Simulation summary

compound & space group & case & theory & remark & result \\
\hline
LuCo$_4$Au & F-43m, no. 216 & - & WC & doubtful & density of states within about 0.2 eV of the Fermi energy 1.338 states/eV per atom \\
HfIn3N4 & Pm-3m & -0.8% biaxial strain in the (110) plane & SCAN+rVV10 & - & density of states within about 0.2 eV of the Fermi energy 0.259 states/eV per atom; strain-induced change in total energy 1.696 meV atom⁻¹; average in-plane stress (tensile positive) -2.098 GPa \\
MoIr$_5$ & Cmmm, no. 65 & at p = 8 GPa & AM05 & - & density of states within about 0.2 eV of the Fermi energy 0.716 states/eV per atom \\
RuTaCN & Amm2, no. 38 & - & r2SCAN & - & density of states within about 0.2 eV of the Fermi energy 0.486 states/eV per atom \\